Calculations on a single Ru adatom on the Mo_0.75Ga_0.25 top layer of Mo(110) with transition-state theory on PBEsol with r²SCAN+rVV10's prefactor (remark: not checked against measurements; the added element's arrangement is assumed) yield a single-path hopping rate in the most favorable direction at 25 °C of 9.7e-06 s⁻¹, a single-path hopping rate in the most favorable direction at 100 °C of 0.028 s⁻¹, a single-path hopping rate in the most favorable direction at 250 °C of 240 s⁻¹ and a single-path hopping rate in the most favorable direction at 400 °C of 37000 s⁻¹.

Calculations on a single Cu adatom on Cu(110) with 1.5% in-plane biaxial tension with transition-state theory on RPBE with r²SCAN+rVV10's prefactor (remark: not checked against measurements) yield a single-path hopping rate in the most favorable direction at 25 °C of 1.2e+08 s⁻¹, a single-path hopping rate in the most favorable direction at 100 °C of 8.6e+08 s⁻¹, a single-path hopping rate in the most favorable direction at 250 °C of 8.3e+09 s⁻¹ and a single-path hopping rate in the most favorable direction at 400 °C of 2.9e+10 s⁻¹.

With transition-state theory on r²SCAN+rVV10, we obtain for a single Ru adatom on the Ta_0.75Cu_0.25 top layer of Ta(110) (remark: not checked against measurements; the added element's arrangement is assumed) a single-path hopping rate in the most favorable direction at 25 °C of 1.1e-06 s⁻¹, a single-path hopping rate in the most favorable direction at 100 °C of 0.0056 s⁻¹, a single-path hopping rate in the most favorable direction at 250 °C of 96 s⁻¹ and a single-path hopping rate in the most favorable direction at 400 °C of 21000 s⁻¹.

Calculations on an isolated Mo adatom on one W layer pseudomorphic with Ru(0001) with transition-state theory on PBEsol with r²SCAN+rVV10's prefactor (remark: not checked against measurements; the added element's arrangement is assumed) yield a single-path hopping rate in the most favorable direction at 25 °C of 4.2e+07 s⁻¹, a single-path hopping rate in the most favorable direction at 100 °C of 4e+08 s⁻¹, a single-path hopping rate in the most favorable direction at 250 °C of 5.2e+09 s⁻¹ and a single-path hopping rate in the most favorable direction at 400 °C of 2.2e+10 s⁻¹.

Calculations on an individual W adatom on a one-atom-thick Ag overlayer lattice-matched to its W(110) substrate with transition-state theory on r²SCAN+rVV10 (remark: not checked against measurements; the clean slab's structure differs between functionals; the added element's arrangement is assumed) yield a single-path hopping rate in the most favorable direction at 25 °C of 1.7e+07 s⁻¹, a single-path hopping rate in the most favorable direction at 100 °C of 1.7e+08 s⁻¹, a single-path hopping rate in the most favorable direction at 250 °C of 2.3e+09 s⁻¹ and a single-path hopping rate in the most favorable direction at 400 °C of 1e+10 s⁻¹.

Calculations on a Ru adatom on Ir(111) with transition-state theory on PBEsol with r²SCAN+rVV10's prefactor (remark: the same calculation in r2SCAN+rVV10 missed its lab check on barriers; functionals disagree on its spin) yield a single-path hopping rate in the most favorable direction at 25 °C of 2.3e+06 s⁻¹, a single-path hopping rate in the most favorable direction at 100 °C of 3.7e+07 s⁻¹, a single-path hopping rate in the most favorable direction at 250 °C of 8.8e+08 s⁻¹ and a single-path hopping rate in the most favorable direction at 400 °C of 5e+09 s⁻¹.